Simulation summary

TaW6Al (P4/mmm), neutral Ta vacancy, 32-atom cell by vdW-DF2 -> electronic density of states near the Fermi level (within about 0.4 eV) 0.754 states/eV per atom
Sn6Ge5Si (P3m1), neutral Sn vacancy (site 6 of 6), 36-atom cell, from the pure elements by r²SCAN -> defect formation enthalpy ΔH_f 0.89 eV
tetragonal TaRh2Ni intermetallic (No. 139) by DFT-LDA -> electronic density of states near the Fermi level (within about 0.2 eV) 1.027 states/eV per atom, mean carrier speed at the Fermi energy 3.098 10⁵ m/s
L12 Ni3Ge, Sb incorporated on the Ni sublattice (SbNi), 8.33% Sb substitution by GGA-PBEsol -> electronic density of states near the Fermi level (within about 0.4 eV) 0.709 states/eV per atom
tetragonal Rh4Ni3Ag intermetallic (No. 115) by GGA-PBEsol -> lattice parameter a 3.705 Å, lattice parameter c 7.445 Å, volumetric mass density 11.30 g/cm³, mean nearest-neighbour distance 2.605 Å, average nearest-neighbor distance around Rh (CN = 12) 2.616 Å
rhombohedral IrRh4 intermetallic (No. 166), (10-11) surface plane, 9.3 Å thick film by r²SCAN -> mean nearest-neighbour distance 2.616 Å, slab thickness d between the centres of the outermost atoms 8.541 Å, closest atom–atom distance 2.597 Å
tetragonal TaRu5Al4 intermetallic (No. 123) by r²SCAN -> lattice parameter a 3.044 Å, lattice parameter c 14.94 Å
MgAu3Cu (C2/c), Pb substituting for Mg, 1 in 6 by GGA-PBEsol -> substitution energy E_sub 1.86 eV